- Si dangling bond (back-bonded to one Ge, one O and one Si) with added Cl near the interface between HfO2/SiO2 and Si0.5Ge0.5(001) strained to the Si lattice, 0.6 Å into the Si0.5Ge0.5 from interface 1, the upper (001) face of Si0.5Ge0.5 against SiO2: HSE06 (remark: one site in one model; shallow levels aren't counted; a lower structure may be missing) defect charge q stable over the whole Si0.5Ge0.5 bandgap 0.00 e